Simulation summary

NiSr$_2$BaO$_4$ [C2/c], at a pressure of 5 GPa / rigid-ion Morse (force field) / lowest zone-centre optic mode frequency (negative when imaginary): -45.22 cm⁻¹
MoPt3 [I4/mmm] / SevenNet-0 (machine-learned potential) / lowest zone-centre optic mode frequency (negative when imaginary): 69.97 cm⁻¹
ordered CsCd$_{0.5}$Hg$_{0.5}$Sb [P$\bar{6}$m2] / r²SCAN / lowest zone-centre optic mode frequency (negative when imaginary): 29.01 cm⁻¹
CsBrF$_6$ [R$\bar{3}$m], in the CsClF$_6$ lattice / r²SCAN / lowest zone-centre optic mode frequency (negative when imaginary): 53.28 cm⁻¹ / one-third of the trace of the high-frequency dielectric tensor: 2.344 / directionally averaged long-wavelength refractive index: 1.531 / extraordinary minus ordinary refractive index: 0.002
SbAlF$_6$ [R$\bar{3}$], in the IrAlF$_6$ lattice / HISS / lowest zone-centre optic mode frequency (negative when imaginary): 111.2 cm⁻¹
IrScMgSi [F$\bar{4}$3m] / r²SCAN / lowest zone-centre optic mode frequency (negative when imaginary): 145.6 cm⁻¹ / mean phonon thermal conductivity κ$_{ph}$ at a temperature of 300 K: 3.617 W/m-K / mean phonon thermal conductivity κ$_{ph}$ at 300 K, excluding phonon-isotope scattering: 3.649 W/m-K
GaTa$_6$Si [Pm$\bar{3}$] / GGA-PBEsol / lowest zone-centre optic mode frequency (negative when imaginary): -39.31 cm⁻¹
Be2HgZnTe4 [Pmm2] / PET-OMAD-S (machine-learned potential) / lowest zone-centre optic mode frequency (negative when imaginary): 34.91 cm⁻¹
PdRuTi$_4$ [P4/mmm] / GGA-PBEsol / lowest zone-centre optic mode frequency (negative when imaginary): 105.1 cm⁻¹ / phonon-limited basal-plane resistivity at 300 K: 16.66 μΩ·cm / ρ$_{ph}$(300 K) along c: 26.60 μΩ·cm / λ: 0.291 / conduction-electron mean free path at 300 K: 7.420 nm
monoclinic As$_2$Se$_3$, uniaxial strain ε = -1% along [001] / r2SCAN+D3(BJ) / lowest zone-centre optic mode frequency (negative when imaginary): 18.69 cm⁻¹
AgSrP [P$\bar{6}$m2] / GGA-PBEsol / lowest zone-centre optic mode frequency (negative when imaginary): 112.2 cm⁻¹
NiSi [Pmmn], +2.25% shear strain between [001] and [010] / PET-OMat-S (machine-learned potential) / lowest zone-centre optic mode frequency (negative when imaginary): 183.7 cm⁻¹
PbCl$_4$ [I$\bar{4}$2m], at a pressure of 1.5 GPa / PBEsol+D3(BJ) / lowest zone-centre optic mode frequency (negative when imaginary): 49.59 cm⁻¹
ZnMgCd$_4$Se$_5$Te [Cm], (001) in-plane biaxial strain of -3%, no out-of-plane cell relaxation / r²SCAN / lowest zone-centre optic mode frequency (negative when imaginary): 25.46 cm⁻¹
TaHf$_3$N [Pm$\bar{3}$m] / HSE06 / lowest zone-centre optic mode frequency (negative when imaginary): 109.2 cm⁻¹
InRbSe [Cmcm], +2% [010] uniaxial strain, lateral dimensions fixed / r²SCAN / lowest zone-centre optic mode frequency (negative when imaginary): 44.22 cm⁻¹
ordered Cs$_{1.5}$Li$_{1.5}$Bi [R$\bar{3}$m] / r2SCAN+D3(BJ)-ATM / lowest zone-centre optic mode frequency (negative when imaginary): 31.77 cm⁻¹ / one-third of the trace of the high-frequency dielectric tensor: 5.932 / directionally averaged long-wavelength refractive index: 2.436
Al$_6$P$_5$Sb [P3m1] / GGA-PBEsol / lowest zone-centre optic mode frequency (negative when imaginary): 41.41 cm⁻¹ / mean phonon thermal conductivity κ$_{ph}$ at a temperature of 300 K: 24.48 W/m-K / κ$_L$ perpendicular to c at 300 K: 32.73 W/m-K / mean phonon thermal conductivity κ$_{ph}$ at 300 K, excluding phonon-isotope scattering: 24.58 W/m-K
HgAg$_2$GeTe$_4$ [I$\bar{4}$2m] / GGA-PBEsol / lowest zone-centre optic mode frequency (negative when imaginary): 23.11 cm⁻¹
RhAs [P6$_3$/mmc] / HSE06 / lowest zone-centre optic mode frequency (negative when imaginary): 76.54 cm⁻¹
SnHgLi$_2$TeSe$_3$ [Cm] / PET-OMat-S (machine-learned potential) / lowest zone-centre optic mode frequency (negative when imaginary): 34.22 cm⁻¹
OsFrF$_6$ [R$\bar{3}$] / HISS / lowest zone-centre optic mode frequency (negative when imaginary): 19.27 cm⁻¹
rock-salt GaTe, -3% [111] uniaxial strain, lateral dimensions fixed / HSE06 / lowest zone-centre optic mode frequency (negative when imaginary): 84.68 cm⁻¹
ordered In$_{0.75}$Al$_{0.25}$As$_{0.5}$Sb$_{0.5}$ [P3m1], uniaxial strain ε = -2% along [0001] / GGA-PBEsol / lowest zone-centre optic mode frequency (negative when imaginary): 23.52 cm⁻¹